When 4H-Ge (space group P63/mmc) (+3% uniaxial strain along [0001]) is calculated with r²SCAN, the mean transverse strain is -0.306 %.

We ran DD-PBE0 on LuSF (space group R-3m, no. 166) and found that its calculated smallest direct gap is 4.792 eV.

When PbPtO4 (space group I4_1md, no. 109) is calculated with PBEsol (remark: doubtful: the gap is so narrow that the bands may be inverted), the mean electron effective mass is 0.37 electron masses.

We ran r2SCAN+SOC on Ag3Al5 (space group Pmmm) (on the lattice of Ag3Sn5) and found that its density of states within about 0.2 eV of the Fermi level is 0.414 states/eV per atom.

When Cd3Hg2SSe4 (space group R3m, no. 160) (-1% axial strain in the [0001] direction) is calculated with r²SCAN, the lattice constant a is 4.334 Å, the lattice constant c is 52.35 Å, the density is 6.354 g/cm³, the mean distance to the nearest neighbour is 2.628 Å, the shortest distance from Se to its first shell of neighbours is 2.647 Å and the longest distance from Se to its first shell of neighbours is 2.673 Å.

We ran PET-OMat-S (machine-learned potential) on ZrTaGa4 (space group P6/mmm, no. 191) and found that its formation energy is -0.15 eV per atom.

Experiment gives Mg2Si (Fm-3m) a Debye temperature of 398 K. When Mg2Si (space group Fm-3m) is calculated with PBEsol, the longitudinal speed of sound in a polycrystal is 7.666 km/s, the transverse speed of sound in a polycrystal is 4.796 km/s and the elastic Debye temperature is 569.3 K.

When SnS3 (space group P21/m) (at 1.5 GPa) is calculated with TASK, the calculated smallest direct gap is 0.599 eV.

We ran rMS-RPBEl on Ta3MoN2 (space group P3m1, no. 156) and found that its calculated band gap is 0.00 eV.

We ran HSE06 on InGaPAs (space group Pm) and found that its calculated smallest direct gap is 1.104 eV.

When Fe3Co4Ga (space group P4/mmm) is calculated with MACE-MPA-0 (machine-learned potential), the volume is 11.8 Å³ per atom.

When In3PAs2 (space group Imm2, no. 44) (under biaxial strain of +1.6% in the (001) plane) is calculated with GFN1-xTB (tight binding), the energy relative to the unstrained cell is 2.298 meV/atom and the mean in-plane stress, positive in tension is 0.841 GPa.